Simulation summary

When rhombohedral ZnAg$_6$F$_{12}$ (R$\bar{3}$) is calculated with HSE06 hybrid DFT, the sizes of the largest moments within atomic spheres (Ag) is 0.43 μB and the sizes of the largest moments within atomic spheres (F) is 0.16 μB.